Simulation summary

| Compound | System | Method | Remark | Result |
|---|---|---|---|---|
| reaction Mo(CH2CHCH2)Cp(CO)2* → Mo(cyclo[CCHCHCHCH])(CH2CHCH2)(CO)2* + H* on Mo(111) | - | RPBE//rev-vdW-DF2 | this method puts whole depositions too far uphill | reaction energy at infinite separation of the adsorbed species -0.23 eV |
| amorphous Si2N2O with 1.7 NH2, 3.4 OH and 3.4 NH per nm² | etch step (*O)SiF3 + H2O(g) → *OH + SiF3(OH)(g) (H2O breaking the last Si-O back bond; once the site has reacted with 2 HF; the site also has a dative bond to *NH2), at the Si that starts bonded to F at 1.64, F at 1.64, F at 1.67, N at 1.74 and O at 1.77 Å, whose 1.77 Å bond breaks, 1.18 nm² cell | HSE06-D3(BJ)//r2SCAN+rVV10 | not checked against measurements; its edge-sharing tetrahedra may be unusually reactive; one patch of a glass that a learned potential made; one site of one small amorphous model; other bonds change too; the reference surface relaxed to a lower form; the surface is metastable, as it has a lower form | energy of reaction for infinitely separated reactants and products 0.15 eV; final-state energy relative to the separated reactants (products still adsorbed) -0.58 eV; E_des of the gaseous product 0.72 eV |
| hydrogen-covered AlN(0001) | reaction GaCl(g) + H* → GaHCl* (insertion in a surface bond) at a surface Al atom, 75% H coverage of the top-layer atoms, lateral cell area 1.00 nm² | r2SCAN+rVV10 | not checked against measurements; other bonds change too | reaction energy relative to the separated reactants -2.48 eV |
| reaction ZrCp2Cl2* + H* → ZrCp2Cl* + HCl* on Al-terminated D023-ZrAl3(110) | - | RPBE//rev-vdW-DF2 | this method puts whole depositions too far uphill | reaction energy at infinite separation of the adsorbed species 1.37 eV |
| borophosphosilicate glass (Si28B6P4O75, B:P:Si = 3:2:14) | reaction P-O + HCl → P-Cl + H-O of one molecule with one P-O bond, for one 1.56 Å bond taken as typical, with O (linking 1 P and 1 Si at 138°) displaced from the attacked P (4-fold coordinated by O) | rev-vdW-DF2 on r2SCAN+rVV10 geometries | the same calculation in r2SCAN+rVV10 missed its lab check on reaction energies; the glass is a bond-switching model | overall reaction energy from the free gas molecule and guest-free glass to the product (negative if downhill) 0.66 eV |
| NH3(a) → NH2(a) + H(a) on the Ir(111) surface with a preadsorbed oxygen density of 9.7 atoms/nm² | supercell area of 1.03 nm² | RPBE//rev-vdW-DF2 | not checked against measurements; the layer rearranges into a higher form than its reference, and a lower one may exist; the search may have missed a lower arrangement of the layer | reaction energy at infinite separation of the adsorbed species 1.67 eV |
| Hf(CH3)2* → Hf(CH3)* + CH3* on HfSi(210) (Si-term., b < c < a) | - | optB88-vdW//rev-vdW-DF2 | this method puts whole depositions too far uphill | reaction energy at infinite separation of the adsorbed species 1.06 eV |
| Al(N(CH3)3)_ads → Al_ads + N(CH3)3_ads on NiAl(100) (Al termination) | - | RPBE//rev-vdW-DF2 | this method puts whole depositions too far uphill | reaction energy at infinite separation of the adsorbed species 0.32 eV |
| the reaction SiH2Cl2* → SiH2Cl* + Cl* on Ni/Si-terminated NiSi(111) precovered with 1.9 (Cp) per nm² | 1.54 nm² cell | r2SCAN+rVV10//rev-vdW-DF2 | not checked against measurements; an adsorbed state may be short-lived | reaction energy at infinite separation of the adsorbed species -1.65 eV |
| reaction Ru(chd)(CO)3* + O* → Ru(chd)(CO)2* + CO2* on Ru(10-15) | chd: 1,3-cyclohexadiene | optB88-vdW//rev-vdW-DF2 | this method puts whole depositions too far uphill | reaction energy at infinite separation of the adsorbed species -0.31 eV |
| surface reaction Rh(CH2CHCH2)2_ads → Rh(CH2CHCH2)(CH2CHCH)_ads + H_ads on single-crystal Rh(100) | - | optB88-vdW//rev-vdW-DF2 | this method puts whole depositions too far uphill | reaction energy at infinite separation of the adsorbed species -0.21 eV |
| amorphous GeS2 network | reaction Ge-S + HBr → Ge-Br + H-S of one molecule with one Ge-S bond, scissile bond of 2.14 Å chosen to give a low-energy product, attacked Ge center 3-fold coordinated by S, departing S 2-fold by Ge with a bond angle of 104° | r2SCAN+rVV10 | this method missed its lab check on reaction energies; a learned potential made the glass; the molecule splits at another bond first; the attacked bond doesn't fully break | overall reaction energy from the free gas molecule and guest-free glass to the product (negative if downhill) -1.09 eV |
| hydroxylated α-phase Al2O3(0001) at 15.3 bridging OH per nm² | reaction O-H* + Sn(tBu)(NMe2)3 → O-Sn(tBu)(NMe2)2* + HNMe2 (first ligand exchange), cell area 1.37 nm² | HSE06-D3(BJ)//r2SCAN+rVV10 | not checked against measurements; other bonds change too | energy of reaction ΔE_r (reactants and products both separated) -1.29 eV |
| loss of one I atom from adsorbed SiI2CH3 to the surface, forming SiICH3* and I*, on Si-terminated Mo5Si3(110) | - | r2SCAN+rVV10//rev-vdW-DF2 | not checked against measurements | reaction energy at infinite separation of the adsorbed species -1.22 eV |
| reaction Al(Me-amd)(CH3)* → Al(Me-amd)* + CH3* on Al/Cu-terminated θ-CuAl2(101) | Me-amd: N,N'-dimethylacetamidinate | r2SCAN+rVV10//rev-vdW-DF2 | this method puts whole depositions too far uphill | reaction energy at infinite separation of the adsorbed species 0.04 eV |
| otherwise H-covered 3C-SiC(001)-2×1 | reaction SiCl2(g) → SiCl2* (addition to dangling bonds; the Si atom bridges the two sites) at the two atoms of one dimer (bare Si and bare Si), 1.52 nm² supercell | RPBE//r2SCAN+rVV10 | not checked against measurements | reaction energy relative to the separated reactants -1.69 eV |
| breakdown of SiHOCH(CH3)2 already adsorbed on Si/Ti-terminated Ti5Si3(0001) into CH3CH(CH3)O* and SiH* | - | rev-vdW-DF2 | not checked against measurements; the program warned about an electronic state | reaction energy at infinite separation of the adsorbed species -1.01 eV |
| a-SiOₓ (x = 1.75, Si40O70 model) | reaction Si-O + HCl → Si-Cl + H-O of one molecule with one Si-O bond, mean from a sample of 3 typical bonds | r2SCAN on r2SCAN+rVV10 geometries | the same calculation in r2SCAN+rVV10 missed its lab check on reaction energies; the glass is a bond-switching model | overall reaction energy from the free gas molecule and guest-free glass to the product (negative if downhill) 1.29 eV |
| surface reaction SiH3Cl_ad → SiH3_ad + Cl_ad on Si-terminated WSi2(112) (tetragonal phase) in the presence of 16.9 coadsorbed F per nm² | supercell area of 1.24 nm² | rev-vdW-DF2 | not checked against measurements; the surface itself rearranges; the layer rearranges into a higher form than its reference, and a lower one may exist; the layer has a lower arrangement that the search missed; may include a further rebuilding of the surface | reaction energy at infinite separation of the adsorbed species 1.00 eV |
| Ge(111):H (1 H per top Ge) | etch step (*Ge)2GeH2 + H(g) → (*Ge)GeH3 + *Ge• (H• breaking the Ge-Ge back bond; once the site has reacted with 1 H2), cell area 1.25 nm² | RPBE//r2SCAN+rVV10 | not checked against measurements; includes the relief of any strain from the step before | reaction energy from separated reactants to product -1.33 eV |
| α-cristobalite SiO2(101) surface with a single-silanol density of 4.9 nm⁻² | reaction O-AlMeCl* + O3 → O-AlCl(OOOMe)* (oxidant's insertion; following O-H* + AlMe2Cl → O-AlMeCl* + CH4; the grafted Al is bonded to one O and one OH of the surface), 1.63 nm² supercell | ωB97M-V//r2SCAN+rVV10 | not checked against measurements | reaction energy relative to the separated reactants -3.70 eV |
| loss of one N atom from adsorbed CH2N to the surface, forming CH2* and N*, on Al-terminated Ni2Al3(10-11) | - | optB88-vdW//rev-vdW-DF2 | not checked against measurements | reaction energy at infinite separation of the adsorbed species -1.28 eV |
| H-precovered GaN(0001), reaction site excepted | reaction NH3(g) + C2H5* → NH2* + C2H6(g) (exchange with a surface group; the molecule's H atom bonds to the surface group's C atom, and the rest of the molecule stays on the surface) at a surface Ga atom, H-covered to 0.75 monolayer, next to an H-covered Ga, 1.05 nm² periodic surface cell | rev-vdW-DF2//r2SCAN+rVV10 | not checked against measurements | reaction energy excluding product desorption (separated reactants to adsorbed products) -0.59 eV; ΔE_des of the gaseous product -0.05 eV |
| the reaction CH2CHCHC* → CHCHCHC* + H* on Mo/Si-terminated tetragonal MoSi2(110) | - | optB88-vdW//rev-vdW-DF2 | not checked against measurements | reaction energy at infinite separation of the adsorbed species 0.18 eV |
| Si0.5Ge0.5(100)-(2×1), with one H on each dimer atom | etch step (*Ge)(*GeH)(*Si)SiH → the surface without it + SiH2(g) (SiH2 leaving, with its neighbour's H), at the Si that starts bonded to H at 1.49, Si at 2.36, Ge at 2.40 and Ge at 2.45 Å, whose 2.40 Å bond breaks, whose 2.36 Å bond breaks, whose 2.45 Å bond breaks, 1.22 nm² cell | RPBE//r2SCAN+rVV10 | r2SCAN+rVV10 missed its lab check on desorption; for the first to leave a perfect terrace; one random arrangement of the alloy; other bonds change too | ΔE for the reaction giving separated products 4.43 eV |
| reaction HCl* → Cl* + H* on Si-terminated NbSi2(10-12) precovered with 5.2 Cl per nm² | supercell area of 1.53 nm² | optB88-vdW//rev-vdW-DF2 | not checked against measurements | reaction energy at infinite separation of the adsorbed species -1.10 eV |
| SiH2Cl2* scission to SiHCl2* + H* on Si-terminated RhSi (011) (MnP structure type, axis convention b < a < c) precovered by 8.8 Cl nm⁻² | supercell area of 1.58 nm² | r2SCAN+rVV10//rev-vdW-DF2 | not checked against measurements; the layer rearranges into a higher form than its reference, and a lower one may exist; an adsorbed state may be short-lived | reaction energy at infinite separation of the adsorbed species -0.50 eV |
| dissociation of adsorbed Al(N(CH3)2)(ethylcyclopentadienyl) into adsorbed Al(ethylcyclopentadienyl) and adsorbed N(CH3)2 on the Al/Ru-terminated (110) surface of RuAl | - | r2SCAN+rVV10//rev-vdW-DF2 | this method puts whole depositions too far uphill; an adsorbate's ring lies on the surface, and has nearly left its metal; the slab's lower magnetic state isn't used | reaction energy at infinite separation of the adsorbed species 0.35 eV |
| dissociation of adsorbed PF into adsorbed F and P on Co/Si-terminated CoSi2(110) | - | r2SCAN+rVV10//rev-vdW-DF2 | not checked against measurements | reaction energy at infinite separation of the adsorbed species -1.45 eV |
| amorphous MgSiO3 | reaction Mg-O + NH3 → Mg-NH2 + H-O of one molecule with one Mg-O bond, at one 1.96 Å bond picked as typical, with the attacked Mg bonded to 4 O, and the leaving O to 1 Si and 3 Mg at angles of 90°, 95° and 156° to the bond | PBE0-D3(BJ) on r2SCAN+rVV10 geometries | the same calculation in r2SCAN+rVV10 missed its lab check on reaction energies; a learned potential made the glass; other bonds change too; the search is unsure in glasses with a metal; the attacked bond doesn't fully break | overall reaction energy from the free gas molecule and guest-free glass to the product (negative if downhill) 1.28 eV |
| amorphous GaF3 | ligand transfer F* + Hacac → acac* + HF, which hands acac to a top Ga atom (originally bonded to 5 F), 1.39 nm² cell | RPBE//r2SCAN+rVV10 | not checked against measurements; one site of one small amorphous model; other bonds change too; the product has a lower form | reaction energy at infinite separation of both reactants and products 0.56 eV; energy change on desorption of the gaseous product 0.65 eV |
| reaction HfCp2(NH)* → HfCp(NH)* + (Cp)* on Hf/N-terminated HfN(100) | - | rev-vdW-DF2 | this method puts whole depositions too far uphill; an adsorbate's ring lies on the surface, and has nearly left its metal | reaction energy at infinite separation of the adsorbed species -0.21 eV |